Computed values

Task: estimate the B3LYP-D4/C-PCM result for the third saddle point along the reaction coordinate for Sn–O cleavage by HF2⁻ in water (SnO2 modeled as a Sn(OH)3-OSn(OH)3 cluster) (2 further explicit waters, etchant at 1 mol/L, a path on which the metal first binds the new group; at this point: Sn-O breaks).
Answer: Sn-O distance (bond to the leaving group) 3.118 Å and magnitude of the imaginary frequency 59 cm-1

Task: estimate the B3LYP-D4/C-PCM result for the third transition state in the aqueous cleavage of the Sn-O bond of SnF3-OSi(OH)3 (a cluster model of a silicate of Sn) by H3PO4 (3 further explicit waters, etchant at 1 mol/L, a path on which the metal first binds the new group; at this point: Sn-O breaks).
Answer: Sn-O distance (bond to the leaving group) 2.698 Å and magnitude of the imaginary frequency 48 cm-1

Q: What does B3LYP-D4/C-PCM give for the first transition state of Sn-O bond breaking in the wet etching of SnO2 by aqueous HF2⁻ (cluster model Sn(OH)3-OSn(OH)3) (6 further explicit waters, etchant at 1 mol/L, a path on which the metal first binds the new group; at this point: Sn-F forms and H transfer)?
A: The Sn-O distance (bond to the leaving group) is 2.140 Å, the magnitude of the imaginary frequency is 44 cm-1, the Sn-F distance (forming bond) is 3.236 Å and the angle between the forming bond and the bond to the leaving group is 87 degrees.

Q: What does B3LYP-D4/C-PCM give for the second intermediate on the aqueous pathway in which H2O2 keeps its O-O bond while breaking the Sn-O bond of the Sn(OH)2F-OSn(OH)3 cluster representing SnO2 (3 further explicit waters, etchant at 1 mol/L, a path on which the metal first binds the new group; at this point: with the bond whole and a new group other than water on the metal)?
A: The Sn-O distance (bond to the leaving group) is 2.095 Å.

Task: estimate the B3LYP-D4/C-PCM result for the first transition state encountered when aqueous F⁻ breaks the Sn-O bond of Sn(OH)3-OSn(OH)3 (a cluster representing SnO2) (3 further explicit waters, etchant at 1 mol/L, a path on which the metal first binds the new group; at this point: Sn-F forms and H transfer).
Answer: Sn-O distance (bond to the leaving group) 2.141 Å, magnitude of the imaginary frequency 54 cm-1, Sn-F distance (forming bond) 3.168 Å and angle between the forming bond and the bond to the leaving group 89 degrees

Q: What does ωB97X-D3(BJ) give for the gas-phase protolysis Sn(CH3)2(OH)2 + H2O → Sn(CH3)(OH)3 + CH4?
A: The Sn-O distance (new bond in the first product) is 1.96 Å, the Sn-O Mayer bond order (new bond in the first product) is 0.96, the Hirshfeld charge on the Sn in the first product is 0.74 e, the H-C distance (new bond in the second product) is 1.10 Å and the H-C Mayer bond order (new bond in the second product) is 1.00.